DFT results

| crystal | space group | case | functional | remark | result |
|---|---|---|---|---|---|
| SrGa4O7 | Pmn21 | neutral Ga vacancy (site 1 of 2), 48-atom cell | LDA | - | total magnetic moment per cell 1 μ_B; largest single-site spin moment (m_max) 0.638 μ_B |
| MgHg2ZnTe4 | R3m | (11-20) surface, 9.0 Å film | HLE16 | - | ionization energy 6.63 eV |
| Rh-Pd-Al compound Rh4PdAl5 | P4/mmm, No. 123 | (110) face, film 8.3 angstroms in thickness | HSE06 | - | work function Φ 4.76 eV |
| SrPtAuAl5 | Imm2 | (100) surface, 8.2 Å film | r2SCAN+D3(BJ)-ATM | doubtful | D(E) averaged from about 0.2 eV below to about 0.2 eV above EF 0.476 states/eV per atom |
| TaSn2S4Se2 | P-3m1 | Pb substituting for Sn, 1 in 8 | HISS | - | D(E) averaged from about 0.4 eV below to about 0.4 eV above EF 0.200 states/eV per atom |
| Sn2Se3 (tin selenide) | Pnma, No. 62 | (001) face, film 21.4 angstroms in thickness | PBEsol | - | computed minimum direct band gap 0.427 eV |
| MgCdSTe | R3m, No. 160 | (11-20) face, film 8.6 angstroms in thickness | N12 | - | computed minimum direct band gap 1.792 eV |
| Ca2H3Br | P-3m1, No. 164 | neutral vacancy on the Br sublattice, pure-element reservoirs, 54-atom supercell | LDA | doubtful: it includes the strain energy of another functional's geometry | defect formation enthalpy ΔHf 5.01 eV |
| Sr-Cu-Ga-Sn compound Sr2Cu4Ga3Sn | P-4m2, No. 115 | - | SOGGA | - | D(E) averaged from about 0.4 eV below to about 0.4 eV above EF 0.453 states/eV per atom |
| half-Heusler ScNiSb | - | (110) face, film 6.4 angstroms in thickness | r2SCAN | - | average nearest-neighbor distance 2.547 Å; distance between the top and bottom atomic planes of the slab 4.588 Å; shortest interatomic distance 2.456 Å |
| Ag-Al compound AgAl7 | R-3m, No. 166 | Ga on the Al site (site 1 of 4), 1 in every 28 substituted | HSE06 | - | ΔE_sub 0.15 eV |
| In3AlAs3Sb | Pm | neutral Al-on-In antisite (next to 4 As), 32-atom cell | r2SCAN | - | computed largest eigenvalue gap in the neighborhood of the Fermi level 0.279 eV; computed energy of the lowest unoccupied state relative to the highest occupied state 0.279 eV |
| Sc2VC2 (scandium vanadium carbide) | C2/c, No. 15 | (010) face, film 4.8 angstroms in thickness | PBEsol | - | work function Φ 2.89 eV |
| Ca3MgHg4As4 (calcium magnesium mercury arsenide) | P1, No. 1 | - | MACE-MPA-0 (machine-learned potential) | doubtful: the cell and its end members may not have kept one structure | ΔE_mix vs. C2/m CaHgAs and C2/m MgHgAs 36.24 meV per atom |
| NaAgIn2Te4 (sodium silver indium telluride) | I-42m, No. 121 | Si on the In site, 1 in every 10 substituted | PBEsol | - | computed energy of the lowest unoccupied state relative to the highest occupied state 0.000 eV |
| Cs4Sn2Br3ClI4 | C2/m, No. 12 | - | HSE06 | - | computed E_gap 1.83 eV |
| A15 Nb3Sn | Pm-3n, No. 223 | Co on the Sn site, 1 in every 8 substituted | PBEsol | - | ΔE_sub 1.11 eV |
| Ti2Co | I4/mmm | (100) surface, 11.8 Å film | PBEsol | - | work function Φ 3.85 eV |
| MgNiN (magnesium nickel nitride) | P4/mmm, No. 123 | (110) face, film 11.0 angstroms in thickness | r2SCAN | - | D(E) averaged from about 0.2 eV below to about 0.2 eV above EF 0.385 states/eV per atom; degree of spin polarisation around EF -24.13 % |
| K2PbHgCl6 | R3 | Sr substituting for K (site 2 of 2), 1 in 6 | DD-RSH-CAM | doubtful | computed largest eigenvalue gap in the neighborhood of the Fermi level 2.017 eV |
| BeCuAgCl4 (beryllium copper silver chloride) | I-4, No. 82 | - | TASK | - | average electron effective mass 0.45 m₀ |
| Hf-Ag compound HfAg | P4/nmm, No. 129 | (001) face, film 19.6 angstroms in thickness | rev-vdW-DF2 | - | E_surf 2.90 J m⁻² |
| Sc-Ru-Pd compound Sc2RuPd | P4/mmm, No. 123 | - | PBEsol | doubtful | D(E) averaged from about 0.4 eV below to about 0.4 eV above EF 0.333 states/eV per atom |
| BaIrGa2 | P63/mmc | (10-10) surface, 7.4 Å film | SG4 | - | work function Φ 3.29 eV |